Simulation summary

harmonic transition-state theory on optB88-vdW//rev-vdW-DF2 run on CH₃CH(CH₃)OH* → CH₃CH(CH₂)OH* + H* step on ruthenium(0001) carrying 1.9 preadsorbed 1,3-cyclohexadiene (chd) molecules per nm², 1.59 nm² cell, chd: 1,3-cyclohexadiene (remark: the same calculation in rev-vdW-DF2 missed its lab check on clean surfaces' barriers; any barrier to entering the layer is left out; may be too fast, as any rise to the separated fragments isn't counted) finished: log10 of the reactive sticking probability at 300 °C, assuming no blocking by the layer = -3.2
harmonic transition-state theory on RPBE//rev-vdW-DF2 run on reaction Rh(EtCp)(cod)* → Rh(EtCp)* + cod* on Rh(211) precovered with 7.9 NH per nm², 1.78 nm² cell, cod: 1,5-cyclooctadiene (remark: DFT didn't follow the whole path; may be too fast, as any rise to the separated fragments isn't counted) finished: log10 of the reactive sticking probability at 300 °C, assuming no blocking by the layer = -32.1